r2SCAN+rVV10 run on Ge(100)-(2×1), with one H on each dimer atom, etch step (*Ge)GeF3 + H2O(g) → *GeH + GeF3(OH)(g) (H2O breaking the last Ge-Ge back bond; once the site has reacted with 2 HF), 1.28 nm² cell (remark: may include the relief of strain in an etched pit) finished: final-state length of the newly formed Ge–H bond = 1.54 angstrom